Q: What does optB88-vdW//r²SCAN+rVV10 give for the reaction CH3O3S* → CH3O2S* + O* at a full inhibitor layer of methanesulfonic acid (bound by MeSO3H → CH3SO3* + ½ H2; 5.4 per nm²) on Cu (111), bare (simulation cell cross-section 1.48 nm²) (remark: r2SCAN+rVV10 missed its lab check on layers' densities and losses; other bonds change too)?
A: The largest on-path barrier, referenced to a local minimum along the path is 1.56 eV.